rMS-RPBEl run on (11-20)-oriented ScHfN surface in P3m1, No. 156, thickness t = 4.8 Å (remark: doubtful: it includes the strain energy of another functional's geometry) finished: surface energy γ = 1.87 J/m²